Simulation summary

compound; symmetry; system; theory; remark; result
CSi3; Pmmn; -; WC; -; average DOS within approximately ±0.4 eV of the Fermi level 0.108 states/eV per atom
Ti₂Al intermetallic; I4/mmm; -; r2SCAN-L; -; average DOS within approximately ±0.4 eV of the Fermi level 0.846 states/eV per atom
cesium silver lead chloride Cs₂AgPbCl₆; I4/m; -; MS-PBEl; -; average DOS within approximately ±0.4 eV of the Fermi level 0.168 states/eV per atom
Au₂InGa₂ intermetallic; P6₃/mmc; V_Au⁰, 30-atom supercell; DFT-r2SCAN; -; average DOS within approximately ±0.4 eV of the Fermi level 0.353 states/eV per atom
vanadium iron germanide V₂Fe₃Ge; P6₃/mmc; v_V⁰, 36-atom supercell; BEEF-vdW; doubtful; "average DOS within approximately ±0.4 eV of the Fermi level 1.038 states/eV per atom; degree of spin polarisation around E_F 9.99 %; total magnetization of the cell 28.35 Bohr magnetons; maximum local spin moment 1.770 Bohr magnetons"
ordered Hf₀.₅Ti₁.₅Al; P3̄m1; Zr_Ti (14-fold site), x_Zr = 16.7%; DFT-PBEsol; -; average DOS within approximately ±0.4 eV of the Fermi level 0.967 states/eV per atom
Ag₁₅InSn₄ intermetallic; P4/mmm; Inᵢ⁰, 40-atom supercell; vdW-DF3-opt1; -; average DOS within approximately ±0.4 eV of the Fermi level 0.323 states/eV per atom
BiInNi2O6; R3; -; DFT (LDA); -; average DOS within approximately ±0.4 eV of the Fermi level 0.466 states/eV per atom
cobalt hafnium silicide Co₂HfSi₂; I4/mmm; -; vdW-DF3-opt2; -; average DOS within approximately ±0.4 eV of the Fermi level 0.545 states/eV per atom
SrIrIn₆ intermetallic; Pmma; Sr_In⁰ (site 1 of 5), 32-atom supercell; HISS; -; average DOS within approximately ±0.4 eV of the Fermi level 0.253 states/eV per atom
TiNiAl₅ intermetallic; P4/mmm; Ag_Ni, 1 out of 4; DFT-r2SCAN; -; average DOS within approximately ±0.4 eV of the Fermi level 0.459 states/eV per atom
vanadium aluminum nitride V₂AlN; R3̄m; Nᵢ⁰, 28-atom supercell; DFT-HSE06; -; average DOS within approximately ±0.4 eV of the Fermi level 0.508 states/eV per atom
zirconium copper antimonide Zr₆CuSb₂; P6̄2m; -; DFT-PBEsol; -; average DOS within approximately ±0.4 eV of the Fermi level 0.847 states/eV per atom
Au₆GeBi₂; P3̄; Mg_Bi, 1 out of 6; HSE12s; -; average DOS within approximately ±0.4 eV of the Fermi level 0.285 states/eV per atom
Ba₂IrCu intermetallic; R3m; -; rev-vdW-DF2; -; average DOS within approximately ±0.4 eV of the Fermi level 0.701 states/eV per atom
Sn8Ge3Si5; Pm; In substituting for Sn (site 7 of 8), 1 in 16; DFT-r2SCAN; -; average DOS within approximately ±0.4 eV of the Fermi level 0.115 states/eV per atom